Formula	Case	Functional	Remark	Valence-band-edge spin splitting ΔE$_{v}$ (minority − majority) [eV]
crystalline ZnSe (F-43m) containing 6.25 In_Zn impurities per hundred Zn sites (1.4×10²¹ cm⁻³)	periodic array of neutral dopants, at the undoped r2SCAN lattice, no spin-orbit coupling	HSE06 on r2SCAN geometries	not checked against measurements; unreliable, as the coarse k-mesh may polarize the carriers falsely; its carriers are neither clearly free nor bound	0.038